1. wurtzite AlN (space group P63mc), (C_N + Si_Al) complex, charge +1, spin 1/2, about Cs symmetry, nucleus: Al with 3 N at 1.87 to 1.91 Å and 1 C at 1.99 Å, 1.99 Å from the atom with the most spin, mean of 2 alike: DD-PBE0 on HSE06 geometries (remark: the isotropic part lacks core polarization) isotropic ²⁷Al HFCC -16.8 MHz, ²⁷Al dipolar hyperfine coupling b (A∥ = a_iso + 2b) 3.53 MHz